Calculated properties

Compound; Space group; System; Functional; Remark; Result
RuMnTiSi; F-43m, cubic; neutral interstitial carbon (C_i), 32-atom cell, from the pure elements; r2SCAN+rVV10; -; defect formation energy 1.28 eV
HfZr2N3; P-6m2; neutral N vacancy (site 3 of 3), 48-atom cell, from the pure elements; GGA-PBEsol; -; defect formation energy 3.59 eV
chromium antimony trisulfide; Pnma, orthorhombic; bromine substitutional on sulfur (Br_S) (next to 2 Cr and 1 Sb), 1 in 24; GGA-PBEsol; doubtful: the moment doesn't fit the electron count, so bands are partly filled on this k-mesh; theoretical gap between filled and empty levels 0.000 eV
Mo5V3; Im-3m, cubic; neutral molybdenum-site vacancy (v_Mo) (next to 2 Mo and 6 V), 32-atom cell, Mo-rich; PET-OMAD-S (machine-learned potential); -; defect formation energy 3.33 eV
LuHCl; -; C substituting for H in a sheet, 1 in 8; r2SCAN+rVV10; -; "net spin moment of the cell 1 μB; largest spin moment on one atom 0.201 μB"
Al2LaGe2; P-3m1, trigonal; cadmium substitutional on aluminum (Cd_Al), 1 in 12; SCAN; -; density of states within about 0.4 eV of the Fermi level 0.333 states/eV per atom
SrCuGe; I41md; -; r²SCAN; -; density of states within about 0.2 eV of the Fermi level 0.440 states/eV per atom
Rh2YCa (110); P4/mmm, tetragonal; 9.5 Å film; HSE03; -; theoretical band gap 0.00 eV
Cu2NiMn (100); I-4m2, tetragonal; 5.4 Å film; HSE; doubtful: it includes the strain energy of another functional's geometry; surface energy 1.47 J/m2
GaIn2PSb2 (11-20); P3m1, trigonal; 6.5 Å film; HSEsol; -; theoretical smallest direct gap 1.027 eV
Hf2TiS5Se; -; sheet; r²SCAN; -; "lattice constant a 3.605 Å; lattice constant b 18.70 Å; height between the outermost atoms 3.046 Å"
A15 AuTa3; -; -; DFT-LDA; -; density of states within about 0.4 eV of the Fermi level 1.094 states/eV per atom
PtPdSi2S6; Cm, monoclinic; -; r2SCAN+rVV10; -; "mean distance from Pd to its 4 nearest neighbours 2.336 Å; mean distance from Pt to its 4 nearest neighbours 2.321 Å"
Ga5In2P3Sb4; R3m, rhombohedral; -; PET-MAD-S 1.6 (machine-learned potential); -; "shear modulus (Hill average) 32.10 GPa; Young's modulus (Hill average) 81.13 GPa; elastic constant C11 105.3 GPa; elastic constant C12 36.46 GPa; elastic constant C13 28.41 GPa; elastic constant C33 117.8 GPa"
MoNb4 (100); I4/m, tetragonal; 10.9 Å film; HSE; -; theoretical band gap 0.00 eV
Bi2In3Sr2 (100); C2/m, monoclinic; 11.2 Å film; TM; doubtful: it includes the strain energy of another functional's geometry; surface energy 0.55 J/m2
BaSb2AlGaO7; R3, rhombohedral; -; DFT-LDA; -; mean electron mass 0.91 m_e
alpha-SrSiO3; C2/c; Ba substituting for Sr (site 1 of 2), 1 in 6; MACE-MPA-0 (machine-learned potential); -; substitution energy 0.32 eV
Pd3V (111); Pm-3m, cubic; 8.9 Å film; r²SCAN; doubtful; "density of states within about 0.2 eV of the Fermi level 0.885 states/eV per atom; spin polarisation near the Fermi level 46.78 %"
Sn4AgSe5 (110); I4/m, tetragonal; 19.6 Å film; GGA-PBEsol; -; work function 4.53 eV
ordered Sn0.25Ge0.5Si0.25S2; P2, monoclinic; -; HSE; -; theoretical band gap 3.65 eV
Hg5CdTe6; Pm, monoclinic; neutral cadmium-on-mercury antisite (Cd_Hg) (site 2 of 5), 24-atom cell; r²SCAN; -; "mean outward shift of the defect site's first shell of neighbours -0.004 Å; largest shift of a host atom 0.005 Å"
ScTi2Zn6; P6/mmm; -; r²SCAN; -; energy of formation -0.27 eV/atom
Sn3TiS6Se2; C2, monoclinic; -; r²SCAN; -; "lattice constant a 12.63 Å; lattice constant b 7.397 Å; lattice constant c 7.397 Å"